DFT results

Calculations on a 2D form of monoclinic Pb5S2I6 (space group C2/m, no. 12) (number of layers: 2) with HSE06 yield an electron affinity (EA) of 3.75 eV.
Calculations on the (010) surface of BaMgS2 (space group Pmmn) (12.5 Å film) with r2SCAN+D4+SOC yield an electron affinity (EA) of 2.35 eV.
With LDA, we obtain for the orthorhombic Ag2SnSe3(010) surface (space group Cmc21, no. 36) (11.0 Å thick film) an electron affinity (EA) of 5.13 eV.
With r2SCAN, we obtain for the tetragonal Ga4GeSb2Te(100) surface (space group I-42m, no. 121) (6.0 Å thick film) an electron affinity (EA) of 4.60 eV.
With HSE06, we obtain for the (110) surface of MgSO4 (space group I41/amd) (4.7 Å film) an electron affinity (EA) of 2.35 eV.
Calculations on the (11-20) surface of InAl3As3Sb (space group R3m) (10.4 Å film) with r2SCAN yield an electron affinity (EA) of 4.26 eV.
Experiment gives ZnTe (cubic, F-43m) an electron affinity of 3.5 eV. With LDA, we obtain for a (110)-oriented surface of ZnTe (zinc telluride) (8.6 Å thick film) an electron affinity (EA) of 3.27 eV.
With HISS, we obtain for the trigonal BaVAsO6(11-20) surface (space group P312, no. 149) (7.5 Å thick film) an electron affinity (EA) of 4.79 eV.
With HSE06, we obtain for the rhombohedral ZrHgS2(11-20) surface (space group R-3m, no. 166) (3.6 Å thick film) an electron affinity (EA) of 4.36 eV.
With HSE06+D3, we obtain for a sheet of In2Sb4Te9 (space group Cm) (1 layer) (remark: doubtful) an electron affinity (EA) of 4.47 eV.
Calculations on a 2D form of ZrBrCl with r2SCAN (remark: doubtful) yield an electron affinity (EA) of 3.07 eV.
Experiment gives La2O3 (P-3m1) an electron affinity of 1.9 eV. Calculations on the (10-11) surface of hexagonal La2O3 (space group P-3m1) (5.9 Å film) with HSE06 yield an electron affinity (EA) of 0.99 eV.
As measured, Ga2O3 (β) has an electron affinity of 4 eV (bulk). With r2SCAN, we obtain for the α-gallium oxide(0001) surface (space group R-3c, no. 167) (9.0 Å thick film) an electron affinity (EA) of 3.53 eV.
With PBEsol, we obtain for the rhombohedral Cs4BeP2(10-10) surface (space group R-3m, no. 166) (8.6 Å thick film) an electron affinity (EA) of 1.21 eV.
With r2SCAN+D3(BJ), we obtain for a sheet of ScSeCl (space group Pmmn) (3 layers) an electron affinity (EA) of 4.65 eV.
With HSE06, we obtain for a film, in (010) orientation, of BaZnP (about 12 Å thick, orientation given in the ordered crystal's axes, with cadmium in place of the outermost zinc) an electron affinity (EA) of 2.53 eV.